DFT-r2SCAN run on As4 B2 Ge1 O13 Si1 [#4], (010) face finished: surface energy σ = 0.44 J/m^2
r2SCAN+rVV10 run on As1 K1 Sn1 Te1 [#127], (100) face finished: surface energy σ = 0.34 J/m^2
DFT-r2SCAN run on Lu1 Sb1 Se7 Y6 [#216], (100) face finished: surface energy σ = 0.53 J/m^2
r2SCAN+rVV10 run on Cs2TlAs7 [P212121], (111) surface (remark: perhaps lowered by a distortion) finished: surface energy σ = 0.29 J/m^2
r2SCAN+rVV10 run on Cs3AsTe4 [Pnma], (101) surface finished: surface energy σ = 0.28 J/m^2
DFT-r2SCAN run on Ca1 Ga8 Sr2 [#71], (112) face finished: surface energy σ = 0.89 J/m^2
r2SCAN+rVV10 run on Pt4Ge3Sb2Te3 [P1], (001) surface finished: surface energy σ = 1.07 J/m^2
DFT-r2SCAN run on F12 Ga4 H4 N1 [#156], (11-20) face (remark: perhaps lowered by a distortion) finished: surface energy σ = 0.20 J/m^2